DFT results

## gaseous Sc(NH2)3, name: triamidoscandium
B2GP-PLYP-D3(BJ)//ωB97X-D3(BJ) results
remark: not checked against measurements; the ion is at best metastable
adiabatic electron affinity: 0.07 eV
anion VDE: 0.36 eV

## gaseous AuCl(PMe3), name: chloro(trimethylphosphine)gold
ωB97M-V//ωB97X-D3(BJ) results
remark: not checked against measurements; the ion is at best metastable; a dipole-bound anion wouldn't show in this basis
adiabatic electron affinity (anion is a weakly bound complex of fragments): -0.57 eV

## gaseous Rh(OH), name: hydroxorhodium
ωB97M-V//ωB97X-D3(BJ) results
remark: not checked against measurements; a ground state's spin is unsure; spin-contaminated
adiabatic electron affinity: 0.93 eV

## gaseous HfF4(thf), name: tetrafluoro(tetrahydrofuran)hafnium
B2GP-PLYP-D3(BJ)//ωB97X-D3(BJ) results
remark: not checked against measurements; the ion is at best metastable; a dipole-bound anion wouldn't show in this basis
adiabatic electron affinity: -0.42 eV

## gaseous FeOF2, name: difluorooxoiron
PBE0-D3(BJ)//ωB97X-D3(BJ) results
remark: not checked against measurements; the double hybrid and the other functionals disagree
adiabatic electron affinity: 3.61 eV

## gaseous SiMeCl, name: chloro(methyl)silicon
B2GP-PLYP-D3(BJ)//ωB97X-D3(BJ) results
adiabatic electron affinity: 0.81 eV

## gaseous HfEt, name: ethylhafnium
r2SCAN-D4//ωB97X-D3(BJ) results
remark: not checked against measurements; more diffuse functions might bind the anion more; the ion is at best metastable
adiabatic electron affinity: 0.31 eV
anion VDE: 0.33 eV

## gaseous SiH3CH2SiHCH3
ωB97M-V//ωB97X-D3(BJ) results
remark: not checked against measurements
adiabatic electron affinity: 1.30 eV

## gaseous FeEt(CO), name: carbonyl(ethyl)iron
ωB97M-V//ωB97X-D3(BJ) results
remark: not checked against measurements; spin-contaminated
adiabatic electron affinity: 0.91 eV

## gaseous SiH, name: silylidyne radical
PBE0-D3(BJ)//ωB97X-D3(BJ) results
remark: this method's mean absolute error is over its lab check's limit
adiabatic electron affinity: 1.35 eV

## gaseous SiO, name: silicon monoxide
CCSD(T)//ωB97X-D3(BJ) results
remark: not checked against measurements; more diffuse functions might bind the anion more
adiabatic electron affinity: 0.08 eV
anion VDE: 0.10 eV

## gaseous ZnCpEt, name: (cyclopentadienyl)(ethyl)zinc
PBE0-D3(BJ)//ωB97X-D3(BJ) results
remark: not checked against measurements; the ion is at best metastable
adiabatic electron affinity (rearranged anion): -0.11 eV
vertical detachment energy of the rearranged anion: 0.89 eV

## gaseous ZrF4(thf), name: tetrafluoro(tetrahydrofuran)zirconium
ωB97M-V//ωB97X-D3(BJ) results
remark: not checked against measurements; the ion is at best metastable; a dipole-bound anion wouldn't show in this basis
adiabatic electron affinity: -0.14 eV

## gaseous ZnCl(OH2), name: aquachlorozinc
ωB97M-V//ωB97X-D3(BJ) results
remark: not checked against measurements
adiabatic electron affinity (anion is a weakly bound complex of fragments): 2.22 eV

## gaseous Nb(NMe2)4, name: tetrakis(dimethylamido)niobium
B2GP-PLYP-D3(BJ)//ωB97X-D3(BJ) results
remark: not checked against measurements; a ground state's spin is unsure; the ion is at best metastable
adiabatic electron affinity: -0.37 eV
anion VDE: 0.08 eV

## gaseous SbH2(NHMe), name: dihydrido(methylamido)antimony
PBE0-D3(BJ)//ωB97X-D3(BJ) results
remark: not checked against measurements; the ion is at best metastable
adiabatic electron affinity: -0.25 eV
anion VDE: 0.76 eV

## gaseous Fe(CO)2(NO), name: dicarbonyl(nitrosyl)iron
ωB97M-V//ωB97X-D3(BJ) results
remark: not checked against measurements; spin-contaminated; a ground state's spin is unsure
adiabatic electron affinity: 1.66 eV

## gaseous HfCpMe3, name: (cyclopentadienyl)trimethylhafnium
B2GP-PLYP-D3(BJ)//ωB97X-D3(BJ) results
remark: not checked against measurements; the ion is at best metastable
adiabatic electron affinity: -0.31 eV
anion VDE: 0.29 eV

## gaseous AlCl2(Me-amd), name: dichloro(N,N'-dimethylacetamidinato)aluminium
r2SCAN-D4//ωB97X-D3(BJ) results
remark: not checked against measurements; the ion is at best metastable; a dipole-bound anion wouldn't show in this basis
adiabatic electron affinity: 0.03 eV

## gaseous Zr(MeCp)Me, name: methyl(methylcyclopentadienyl)zirconium
r2SCAN-D4//ωB97X-D3(BJ) results
remark: not checked against measurements; a ground state's spin is unsure
adiabatic electron affinity: 0.54 eV
anion VDE: 0.62 eV

## gaseous TaOI2, name: diiodooxotantalum
B2GP-PLYP-D3(BJ)//ωB97X-D3(BJ) results
remark: not checked against measurements; a ground state's spin is unsure
adiabatic electron affinity: 1.86 eV

## gaseous NiCl(OMe2), name: chloro(dimethyl ether)nickel
ωB97M-V//ωB97X-D3(BJ) results
remark: not checked against measurements; a ground state's spin is unsure
adiabatic electron affinity (anion is a weakly bound complex of fragments): 0.29 eV

## gaseous CF3CH=CHF, name: (E)-1,3,3,3-tetrafluoropropene
ωB97M-V//ωB97X-D3(BJ) results
remark: the ion is at best metastable
adiabatic electron affinity: -0.36 eV

## gaseous C6H5I, name: iodobenzene
CCSD(T)//ωB97X-D3(BJ) results
remark: not checked against measurements
adiabatic electron affinity: 0.40 eV
anion VDE: 1.86 eV